half-Heusler lithium zinc antimonide by r2SCAN → mean atomic volume 20.4 Å³/atom
Cs3SbO4 [P-43m] by r2SCAN → mean atomic volume 27.8 Å³/atom